First-principles data

ωB97X-D3(BJ) run on metathesis reaction InF3 + SiCl4 → InClF2 + SiCl3F in the gas phase finished: In-F distance (reacting bond in the first reactant) = 1.92 Å, In-F Mayer bond order (reacting bond in the first reactant) = 0.91, Hirshfeld charge on the In in the first reactant = 0.99 e, Si-Cl distance (reacting bond in the second reactant) = 2.02 Å, Si-Cl Mayer bond order (reacting bond in the second reactant) = 1.25, Hirshfeld charge on the Si in the second reactant = 0.34 e